Calculations on LiScZrCoCu₂Al₃ in Pm, monoclinic with PET-OMat-S (machine-learned potential) (remark: doubtful: the cell and its end members may not have kept one structure) yield a mixing enthalpy with respect to Amm2 Sc₂ZrCoCu₂Al₃ and Amm2 Li₂ZrCoCu₂Al₃ of 17.30 meV per atom.